Simulation summary

1. cubic boron monoarsenide, Cu-for-B substitution, net charge -2 e: PBEsol (partly with r²SCAN force constants) + T-matrix (remark: not checked against measurements) lowest frequency of resonant phonon scattering, identified from phase shifts, sharp or broad 3.3 THz
2. amorphous InGaZnO_x (In/Ga/Zn molar ratio 3/2/1), In atom (bonded to 6 O; 3.70 Å from the defect) at an O vacancy (charge +2; the missing O was bonded to 1 In, 2 Ga and 1 Zn; nearest metals Zn at 2.4 Å, Ga at 2.5 Å, In at 2.8 Å, Ga at 2.9 Å and Ga at 3.5 Å): HSE06 on r²SCAN geometries (remark: such values missed their lab check, which had only other elements; a learned potential made the glass) ¹¹⁵In quadrupolar coupling constant C_Q -68 MHz
3. B-Ta2O5 [C2/c], Cr on Ta's site: DD-RSH-CAM (remark: less sure for a partly filled d or f shell; this method missed its lab check) E(-/+) - E_VBM 1.70 eV, E_CBM - E(-/+) 3.94 eV
4. wurtzite AlN [P63mc], Sc on Al's site next to a vacancy of N, charge 0, spin 1/2, about Cs symmetry, nucleus: Al with 4 N at 1.87 to 1.90 Å, 5.35 Å from the atom with the most spin, mean of 2 alike: HSE06 hybrid DFT (remark: the isotropic part lacks core polarization) smallest-magnitude principal value of the ²⁷Al hyperfine tensor 21.1 MHz, ²⁷Al principal hyperfine constant A_ii (middle in magnitude) 21.2 MHz, largest-magnitude principal value of the ²⁷Al hyperfine tensor 26.0 MHz
5. IGZO (InGaZnO4) [P2/m, no. 10], hafnium–lithium defect pair (HfIn–LiZn), Ga and Zn ordered in rows, charge +1, spin 1/2, on the In site with 6 O at a mean 2.19 Å, about C1 symmetry, nucleus: Ga with 5 O at 1.86 to 2.11 Å, 1.97 Å from the atom with the most spin, the lower in isotropic coupling's size of 2 such: HSE06 hybrid DFT ⁶⁹Ga quadrupolar coupling constant C_Q 22.6 MHz, η 0.55, net spin within the atom's Voronoi cell -0.010 electrons, atomic s spin population ρ_s (PAW sphere) -0.004 electrons, net p-electron spin within the atom's projector augmented-wave sphere -0.009 electrons, d-orbital spin population in the atom's PAW sphere -0.001 electrons
6. 6-coordinate surface site on α-AlF3(01-12), reaction Al* + 3 F* + 2 SiBr4(g) → Al vacancy + AlFBr2(g) + 2 SiFBr3(g) at a top Al atom (originally bonded to 6 F), 1.92 nm² supercell: ωB97M-V//r²SCAN+rVV10 (remark: r2SCAN+rVV10 missed its lab check on which materials etch) overall reaction energy per atom removed 4.89 eV
7. cubic scandia, palladium substituting for scandium (PdSc), at the 8a Wyckoff position with 6 O nearest neighbours, average distance 2.12 Å: DD-RSH-CAM (remark: a charge may not be stable) PL band width W(300 K) for electron capture by the 0 state 0.86 eV
8. elementary step MoOF4* → MoF4* + O* on CO-covered Mo(110) with 10.7 preadsorbed CO per nm², supercell area of 1.12 nm²: harmonic transition-state theory on optB88-vdW//rev-vdW-DF2 (remark: the same calculation in rev-vdW-DF2 missed its lab check on clean surfaces' barriers; a ligand has nearly left the adsorbed molecule; the barrier may be far too high, as the path may not begin at the reactant's lowest pose; the saddle has no imaginary mode on a rigid slab; may be too fast, as any rise to the separated fragments isn't counted) base-10 logarithm of the forward reaction rate constant in s⁻¹ at 200 °C 5.6, base-10 logarithm of the forward reaction rate constant in s⁻¹ at 300 °C 6.8, base-10 logarithm of the forward reaction rate constant in s⁻¹ at 400 °C 7.7
9. wz-Al0.67Sc0.33N:Zn,Hf with 4.17% Zn and 4.17% Hf as percentages of all cation sites, zero external stress, single Al28Sc16Hf2Zn2N48 SQS cell, lowest-lying free (unconstrained) switching path found, 48-f.u. cell: HSE06 on r²SCAN+rVV10 geometries computed bandgap (at the transition state) 2.63 eV
10. clean (0001) surface of ruthenium, band of the W-F stretch of F bonded to Ru and W (the higher in wavenumber of 2 such; one mode per cell) at the reacting site after the step WF6 → WF5* + F*, 1.0 nm² surface cell: r²SCAN+rVV10 (remark: such values missed their lab check in r2SCAN+rVV10; the product may have lower forms) ν̃_harm 437 cm-1
11. threefold-coordinated Si with back bonds to one Ge, one O and one Si near the interface of HfO2/SiO2 on Si-strained Si0.5Ge0.5(001), 0.7 Å into the Si0.5Ge0.5 from interface 1, the upper (001) face of Si0.5Ge0.5 against SiO2, total charge 0, reaction: among the atoms of Si• + H2S, a step that breaks Ge-Si, Hf-S and S-H and forms Si-H and Si-S: LC-ωPBE + transition-state theory with a kT/h prefactor (remark: one path at one site in one model; a more direct path may be much lower; not checked against measurements) decadic logarithm of the forward rate constant in 1/s, corrected for zero-point energy, at 125 °C -11.6, decadic logarithm of the forward rate constant in 1/s, corrected for zero-point energy, at 400 °C -1.4, log10 of the ZPE-corrected reverse rate constant in s⁻¹ at 125 °C -7.3, log10 of the ZPE-corrected reverse rate constant in s⁻¹ at 400 °C 1.2
12. Si on C's site near the interface of SiO2 on 4H-SiC(1-100), 0.7 Å into the 4H-SiC from interface 1, at a site bonded to 4 Si: HISS (remark: one site in one model; includes a wider rearrangement of the stack; a charge may be bound only by the small cell; the same calculation in HSE06 missed its lab check) U_eff (q = +1) -0.02 eV
13. reaction 7/2 [Al(N(CH3)2)3]2(g) + ZrF4(g) → ZrAl3(s) + 4 AlF(g) + 21 CH3NCH2(g) + 21/2 H2(g): r²SCAN+rVV10//rev-vdW-DF2 (remark: this method missed its lab check, putting depositions too far uphill) ΔE_rxn (electronic) 46.93 eV, reaction free energy at 200 °C with each gas at 1 bar 19.66 eV, reaction free energy at 300 °C with each gas at 1 bar 14.84 eV, reaction free energy at 400 °C with each gas at 1 bar 10.01 eV
14. Nb4N3 [I4/mmm], B trapped at a vacancy of Nb, the lowest of the inequivalent Nb sites, B next to 5 Nb: r2SCAN meta-GGA (remark: not checked against measurements; a site further from the vacancy may bind it more) E_b of interstitial B to the vacancy (no ZPE, E_b > 0 for attraction) 0.09 eV, vacancy trapping energy of interstitial boron with zero-point correction (positive when trapping is favorable) 0.10 eV
15. α-cristobalite SiO2(101) at a surface chlorine coverage of 4.9 nm⁻², surface Si atom (bonded to 3 O, and to C of the adsorbate; 2.3 Å below the adsorbate-free surface's top heavy atom) beside reacted AlMe2Cl (split into CH3AlCl2 (with Cl from the slab, on Cl) and CH3 (on Si)), adsorption density 0.61 nm⁻²: r²SCAN on r²SCAN+rVV10 geometries (remark: other products may be lower) Si Bader charge (ground state) 3.12 e, net Bader charge of the core-ionized silicon atom, core-hole charge included 3.00 e
16. titanium disilicide (TiSi2) [Cmcm, no. 63], vacancy-mediated gold diffusion, Si-site substitution plus Si vacancy, a < c < b cell convention: PBEsol on r²SCAN geometries (remark: not checked against measurements) solute–vacancy binding enthalpy at 0 K (positive when the pair is bound) -0.17 eV
17. bulk AlSb (F-43m) in which Ge substitutes for 6.25% of the Sb (N_Ge = 1.1×10²¹ cm⁻³), host at its undoped r2SCAN+rVV10 lattice constants, with regularly spaced neutral dopants: r2SCAN meta-GGA (remark: not checked against measurements) change in the hole Fermi energy due to spin-orbit coupling (measured down from the valence band edge, rigid-band undoped host, same hole count) 0.159 eV
18. amorphous In-Ga oxide (In:Ga = 1:2), Ga atom (bonded to 4 O; 2.37 Å from the defect) at an O vacancy (charge +2; the missing O was bonded to 3 Ga; nearest metals Ga at 1.9 Å, Ga at 2.1 Å, Ga at 2.4 Å, Ga at 3.1 Å and In at 3.3 Å): r2SCAN meta-GGA (remark: not checked against measurements; a learned potential made the glass; without the cell's charged background, about 0.2 eV higher per unit of positive charge; with the core hole its sign may differ) initial-state chemical shift of the Ga 1s binding energy from its mean in the defect-free film 0.58 eV, initial-state ΔBE(Ga 1s) vs. the same atom without the defect 0.32 eV
19. amorphous In-Zn mixed oxide with a molar In-to-Zn ratio of 1:3, In atom (bonded to 5 O; to 6 O without the defect; 2.34 Å from the defect) at an O vacancy holding one H (charge -1; as H on metal; the missing O was bonded to 2 In and 2 Zn; nearest metals Zn at 2.1 Å, In at 2.2 Å, In at 2.3 Å, Zn at 2.8 Å and Zn at 3.0 Å): r2SCAN meta-GGA (remark: not checked against measurements; a learned potential made the glass; it may ionize in a larger cell; metals trap two of the electrons, and in HSE06 such forms are almost never as stable as charge +1; without the cell's charged background, about 0.2 eV higher per unit of positive charge; with the core hole its sign may differ) initial-state chemical shift of the In 1s binding energy from its mean in the defect-free film 0.31 eV, initial-state ΔBE(In 1s) vs. the same atom without the defect 0.10 eV
20. organosilicate glass (SiCOH) with CH3/Si = 1/3 (Si30C10O55H30 model), reaction Si-CH3 + CH3OH → Si-OCH3 + CH4 of one molecule with one Si-CH3 bond, representative Si–C bond (1.83 Å), attacked Si bonded to O at 1.61, 1.63 and 1.65 Å and to C at 1.83 Å, leaving C with 3 H and 1 Si at 110°, 111° and 112° to the bond: transition-state theory on r²SCAN+rVV10 (remark: not checked against measurements; the glass is a bond-switching model; no tunnelling or back reaction) common logarithm of the preexponential factor A in s⁻¹ (T = 25 °C, zero-point contribution included) 12.4, base-10 logarithm of the unimolecular rate constant in s⁻¹ for reaction of the pre-reactive complex at 400 °C -4.2, log₁₀ k_eff (effective rate per bond in s⁻¹, equilibrium with 1 bar gas, 400 °C) -7.9, common logarithm of the preexponential factor A in s⁻¹ (T = 400 °C, zero-point contribution included) 11.3, base-10 logarithm of the unimolecular rate constant in s⁻¹ for reaction of the pre-reactive complex at 900 °C 2.1, log₁₀ k_eff (effective rate per bond in s⁻¹, equilibrium with 1 bar gas, 900 °C) -2.7
21. Al(N(CH3)2)3 + NH2 → Al(CH3NCH2)(N(CH3)2)2 + NH3 in the gas phase: PW6B95-D3(BJ)//ωB97X-D3(BJ) reaction enthalpy ΔH_r (298 K) -72.7 kJ/mol
22. clean ZrN(100), ordered monolayer of the carboxylic acid C7H6O2 (R-COOH → RCOO* + ½ H2, R = phenyl): rev-vdW-DF2 (remark: not checked against measurements; a small difference, which magnifies errors) energy change per molecule added on taking the packing density from 3.18 to 3.82 per nm² (negative if energy is released) -3.7 eV, energy change per molecule added on taking the packing density from 3.82 to 4.77 per nm² (negative if energy is released) -3.5 eV
23. Si(100)-(2×1):H,OH with one of each on every dimer and all OH along the same edge of the row, C atom (in C4H12NSi; bonded to 2 H, N and C; one of 2 alike) of the adsorbed product of the step O-H* + SiH2(NEt2)2 → O-SiH2(NEt2)* + HNEt2, adsorption density 0.85 nm⁻²: PBEsol ΔSCF on r²SCAN+rVV10 geometries (remark: its lab check passed, but had no case like this; the surface is metastable, as it has a lower form; the product may have lower forms) binding energy E_b of the carbon 1s level with respect to the vacuum level of the surface without adsorbates (calibrated to one measured line) 290.57 eV
24. antiparallel ZnBr2/ZrS2 heterobilayer (CdI2-type ZnBr2 on top) in AbC AcB stacking, atomic planes listed from the bottom, A/B/C for anions, layers strained to share one in-plane unit cell: optB86b-vdW (remark: not checked against measurements; sensitive to the choice of valence shells) d_int (distance between the layers' facing atomic planes) 3.097 angstrom
25. the aqueous cleavage of the In-P bond of In(OH)2(H2O)-PH2 (a cluster model of InP) by acid hydrolysis with H3O⁺, 6 further explicit waters, etchant at 1 mol/L, hydrolysis: ωB97M-V/SMD//B3LYP-D4 (remark: this method missed its lab check; the metal has fewer neighbors than in many solids, so may react far more easily than its film; the metal may hold too few waters; ωB97M-V's barriers on metals are below measured ones) gas-phase electronic contribution to the activation free energy at 25 °C 144.9 kJ/mol, continuum solvation contribution to the Gibbs energy of activation at 25 °C -44.7 kJ/mol, ZPE correction to the activation free energy at 25 °C -15.1 kJ/mol, thermal enthalpy contribution to the Gibbs free energy of activation at 25 °C -2.7 kJ/mol, entropy correction (-TΔS) to the Gibbs activation energy at 25 °C 5.7 kJ/mol
26. N-on-O substitutional defect near the amorphous SiO2/amorphous InGaZnO4 heterointerface, a-InGaZnO4 side, 1.3 Å from interface 1, local coordination 1 Ga + 2 In: r2SCAN meta-GGA (remark: one site in one model; includes a wider rearrangement of the stack; not converged with the cell's size; an unsure charge correction; the same calculation in HSE06 missed its lab check) U_eff (q = +3) -0.73 eV
27. CH3C(CH2)CH3 adsorbate on the silicon-terminated (110) face of Mo3Si already covered by 14.8 additional silicon atoms per square nanometer, supercell area of 1.35 nm²: rev-vdW-DF2 (remark: this method missed its lab check on clean surfaces; the surface itself rearranges; the layer rearranges into a higher form than its reference, and a lower one may exist; an adsorbed state may be short-lived; the layer has a lower arrangement that the search missed) adsorption energy (negative values indicate binding) -1.56 eV
28. manganese cluster (n = 3) on a bare NiAl(110) substrate, most stable structure located, not reacted with the substrate: RPBE (remark: the same calculation in r2SCAN+rVV10 missed its lab check) energy gain per atom on clustering of isolated adatoms (positive if clustering is favorable) 0.10 eV, adatom detachment energy (one atom, final state an isolated adatom) 0.27 eV, binding energy per atom relative to free atoms (positive = bound) 2.42 eV
29. monoclinic (P21/c) Hf0.5Zr0.5O2 with Sr on 3.12% of the cation sites and compensating vacancies on 1.56% of the O sites, clamped to the polar phase's (111) plane at 0% biaxial strain, in its own lowest orientation, one quasi-random Zr16Hf15SrO63 cell: HSE06 on r²SCAN+rVV10 geometries (remark: not checked against measurements; the monoclinic phase is strongly distorted) highest occupied level relative to that of the polar Pca2_1 film, aligned at the anions -0.06 eV, anion-aligned conduction band edge, with the polar Pca21 film's conduction band edge as zero 0.12 eV
30. ordered Hf0.5Zr0.5O2 [P2_1, no. 4], calcium substituting for hafnium (CaHf), ordered structure, atoms exchanged with the bulk elements: rev-vdW-DF2 with HSE06 band edges (remark: not checked against measurements) formation energy for E_F in the middle of the band gap 2.75 eV, equilibrium charge state for a mid-gap Fermi level -2 e
31. coherent, periodic (001) multilayer of perovskite-phase BaTiO3 and BaSnO3, 3 and 1 cation planes in turn, stress-free, space group Amm2, pseudocubic axes a ≤ b, single domain at 0 K and fixed strain: DFT-LDA (remark: the same calculation in r2SCAN+rVV10 missed its lab check; the cell is polar, so this may be a frozen ferroelectric's response; its symmetry isn't settled) relative permittivity perpendicular to the layers, evaluated between ±1 MV/cm 50.8, P(1 MV/cm) − P(0) normal to the layers 4.41 μC cm⁻², energy storage density at 1 MV/cm perpendicular to the layers 2.18 J/cm³
32. fluorinated α-Al2O3(1-102) with 8.2 terminal F and 8.2 μ-F per square nanometre, surface F atom (bonded to Al, and to Hf of the adsorbate; 0.1 Å below the adsorbate-free surface's top heavy atom; F-Al 1.73 Å, F-adsorbate Hf 2.19 Å) beside reacted HfCl4 (split into Cl3Hf (on F) and Cl (on Al)), adsorption density 0.82 nm⁻²: HSE06 ΔSCF on r²SCAN+rVV10 geometries (remark: its lab check passed, but had no case like this; the surface is metastable, as it has a lower form; other products may be lower) binding energy E_b of the fluorine 1s level with respect to the vacuum level of the surface without adsorbates (calibrated to one measured line) 695.27 eV